DFT results

Task: estimate the r2SCAN+rVV10//rev-vdW-DF2 result for *CH3F → *CH3 + *F on Al3Ta(110) (Al-terminated) (remark: not checked against measurements).
Answer: reaction energy (each species adsorbed separately) -2.22 eV

Q: What does optB88-vdW//rev-vdW-DF2 give for the reaction CH2CHCHCHO* → CH2CHCHCO* + H* on Rh(111) (remark: not checked against measurements)?
A: The reaction energy (each species adsorbed separately) is -0.21 eV.

Task: estimate the r2SCAN+rVV10//rev-vdW-DF2 result for the dissociation step cyclo[CH(SiI3)CHCHCHCH]_ads → Cp_ads + SiI3_ads on a tetragonal MoSi2(112) slab terminated by Si (remark: not checked against measurements; the surface itself rearranges).
Answer: reaction energy (each species adsorbed separately) -0.33 eV

Task: estimate the r2SCAN+rVV10//rev-vdW-DF2 result for CCHO* + O* -> CCO* + OH* on Ru (10-11) (remark: not checked against measurements).
Answer: reaction energy (each species adsorbed separately) 0.32 eV

Task: estimate the RPBE//rev-vdW-DF2 result for dissociation of adsorbed CH3C(CH2)CH3 into CH3C(CH2)CH2* and H* on Si-terminated t-WSi2(112) (tetragonal) (remark: not checked against measurements).
Answer: reaction energy (each species adsorbed separately) -0.33 eV

Q: What does rev-vdW-DF2//r2SCAN+rVV10 give for the reaction MoCl5 → MoCl4* + Cl* at a full inhibitor layer of 3-hexyne (bound by hexyne → C6H9* + ½ H2; 3.0 per nm²) on bare Pt(111) (1.67 nm² cell) (remark: not checked against measurements; a surface atom is drawn up, over an unknown barrier)?
A: The reaction energy (from the separated reactants to the adsorbed products) is 0.59 eV.

Q: What does rev-vdW-DF2 on r2SCAN+rVV10 geometries give for the reaction Al-O + HF → Al-F + H-O of one molecule with one Al-O bond in amorphous phase of HfAl2O5 (single 1.8 Å bond picked for low TS energy, attacked Al 4-fold coordinated by O, leaving O 3-fold coordinated by Al with its other bonds at 120° and 131° to this one) (remark: the same calculation in r2SCAN+rVV10 missed its lab check on reaction energies; a learned potential made the glass; other bonds change too; the search is unsure in glasses with a metal; the molecule falls apart with no barrier; includes a lasting rearrangement of the glass)?
A: The reaction energy (from the free gas and the empty glass, negative if favourable) is -1.08 eV.

Task: estimate the HSE06-D3(BJ)//r2SCAN+rVV10 result for the reaction [C4H10O3Si]H* + HfCp(NMe2)3 → [C4H10O3Si]Hf(C5H5)(NMe2)2* + HNMe2 (HfCp(NMe2)3 = (cyclopentadienyl)tris(dimethylamido)hafnium) at a full inhibitor layer of butyltrihydroxysilane (bound by Si(nBu)(OH)3 + OH* → SiC4H11O3* + H2O; 4.2 per nm²), less one molecule per cell, on amorphous HfO2 with 6.7×10¹⁴ OH/cm² (supercell area of 1.19 nm²) (remark: not checked against measurements; one patch of a glass that a learned potential made; the reference layer relaxed to a lower form; the separated products may be too high).
Answer: reaction energy (from the separated reactants to the separated products) -1.44 eV

Task: estimate the RPBE//rev-vdW-DF2 result for the reaction Mo(C2H5)F4* → Mo(C2H4)F4* + H* on Mo(110) (remark: this method puts whole depositions too far uphill).
Answer: reaction energy (each species adsorbed separately) -0.66 eV

Task: estimate the r2SCAN on r2SCAN+rVV10 geometries result for the reaction Si-F + HBr → Si-Br + HF of one molecule with one Si-F bond in fluorosilicate glass (SiOF) with 7% F (modelled as Si36F8O68) (lowest found in a search over such bonds) (remark: the same calculation in r2SCAN+rVV10 missed its lab check on reaction energies; the glass is a bond-switching model).
Answer: reaction energy (from the free gas and the empty glass, with the by-product removed to the gas, negative if favourable) 0.63 eV

Task: estimate the optB88-vdW//rev-vdW-DF2 result for hfac* → CF3C(O)CC(CF3)O* + H* on the Cu(111) surface (hfac: hexafluoroacetylacetonate) (remark: not checked against measurements).
Answer: reaction energy (each species adsorbed separately) 0.46 eV

Q: What does optB88-vdW//rev-vdW-DF2 give for the reaction Ti(N(CH3)2)2(NH2)* → Ti(HN(CH3)2)(N(CH3)2)(NH)* on N/Ti-terminated TiN(100) (remark: this method puts whole depositions too far uphill)?
A: The reaction energy (each species adsorbed separately) is 0.79 eV.

Q: What does rev-vdW-DF2 on r2SCAN+rVV10 geometries give for the reaction Si-C + H2O → Si-OH + H-C of one molecule with one Si-C bond in a-SiC:H with 42 at.% H (modeled as Si40C44H60) (lowest of all such bonds tested) (remark: the same calculation in r2SCAN+rVV10 missed its lab check on reaction energies; the glass is a bond-switching model)?
A: The reaction energy (from the free gas and the empty glass, negative if favourable) is -1.47 eV.

Task: estimate the r2SCAN+rVV10//rev-vdW-DF2 result for the reaction Ta((CH3)3CNH)(NH)* → Ta((CH3)3CNH)N* + H* on N-terminated ε-TaN(10-11) (remark: this method puts whole depositions too far uphill).
Answer: reaction energy (each species adsorbed separately) -0.82 eV

Q: What does optB88-vdW//rev-vdW-DF2 give for the reaction Ti(CH3)2Cp2* → Ti(CH3)2(Cp)* + (Cp)* on Al-terminated Al3Ti(110) (remark: this method puts whole depositions too far uphill)?
A: The reaction energy (each species adsorbed separately) is -0.31 eV.

Q: What does rev-vdW-DF2 give for *CH2CH → *C2H2 + *H on NbSi2(10-12) (Si-terminated) (remark: not checked against measurements)?
A: The reaction energy (each species adsorbed separately) is -0.10 eV.

Task: estimate the RPBE//rev-vdW-DF2 result for the dissociation of adsorbed C2H5 into adsorbed C2H4 and H on Ir(211) (remark: not checked against measurements).
Answer: reaction energy (each species adsorbed separately) -0.59 eV

Q: What does r2SCAN+rVV10//rev-vdW-DF2 give for the reaction AlCpCl* → AlCl* + (Cp)* on Al/Sc-terminated Al3Sc(111) (remark: this method puts whole depositions too far uphill)?
A: The reaction energy (each species adsorbed separately) is -0.68 eV.

Task: estimate the optB88-vdW//rev-vdW-DF2 result for the reaction Mo(NH3)Cl2* → Mo(NH2)Cl2* + H* on Mo/N-terminated β-Mo2N(001) (remark: this method puts whole depositions too far uphill).
Answer: reaction energy (each species adsorbed separately) -0.37 eV

Q: What does r2SCAN+rVV10 give for the reaction [C2H3O2]* + MoOF4 → F* + [C2H3O2]MoOF3 at a full inhibitor layer of acetic acid (bound by AcOH + OH* → C2H3O2* + H2O; 3.4 per nm²), less one molecule per cell, on amorphous SiO2 with 4.1×10¹⁴ OH/cm² (supercell area of 1.45 nm²) (remark: not checked against measurements; one patch of a glass that a learned potential made; the slab has a lower form)?
A: The reaction energy (from the separated reactants to the adsorbed products) is -1.15 eV and the reaction energy (from the separated reactants to the separated products) is -0.27 eV.

Q: What does rev-vdW-DF2 give for *SiHF → *SiH + *F on NiSi2(111) (Si-terminated) (remark: not checked against measurements)?
A: The reaction energy (each species adsorbed separately) is -0.25 eV.

Q: What does optB88-vdW//r2SCAN+rVV10 give for the reaction NH2* + APTES → C9H22NO3Si* + NH3 (APTES = (3-aminopropyl)triethoxysilane) on amorphous Si3N4 with surface densities of 4.3 NH2 and 4.3 NH per nm² (supercell area of 1.16 nm²) (remark: not checked against measurements; its edge-sharing tetrahedra may be unusually reactive; one patch of a glass that a learned potential made; the slab has a lower form)?
A: The reaction energy (from the separated reactants to the adsorbed products) is -1.51 eV, the reaction energy (from the separated reactants to the separated products) is -1.00 eV and the desorption energy of the gaseous product is 0.52 eV.

Q: What does ωB97M-V//r2SCAN+rVV10 give for the reaction NH2(g) + H* → NH3(g) (abstraction by a radical) at a surface N adatom on H-covered AlN(0001)-2×2 with N adatoms (1.00 nm² cell) (remark: not checked against measurements)?
A: The reaction energy (from the separated reactants to the separated products) is 0.35 eV.

Task: estimate the rev-vdW-DF2 result for the reaction HCHO* → HCO* + H* on Al/Co-terminated CoAl(110) (remark: not checked against measurements).
Answer: reaction energy (each species adsorbed separately) -0.49 eV